Simulation summary

Q: What does LDA give for SrCdO₂ (space group P4/mmm, No. 123) (remark: doubtful: it includes the strain energy of another functional's geometry)?
A: The energy of mixing from CdO and SrO in the Fm-3m structure is 41.37 meV/atom.